Fe₄TlSb₁₂ (Im3̄, No. 204), j: 0.41, double counting: fixed, kelvin: 600 by PBEsol+DMFT at 600 K with J = 0.41 eV and a fixed double counting, paramagnetic => gap in the paramagnetic DMFT spectral function 0.0 eV, m*/m_DFT from DMFT 1.6, Sommerfeld coefficient γ per formula unit from DMFT 138.4 mJ/(mol K²), largest dynamically screened local magnetic moment along a single axis in the paramagnetic phase (DMFT) 0.6 μB, largest single-axis instantaneous local moment from dynamical mean-field theory 1.62 μB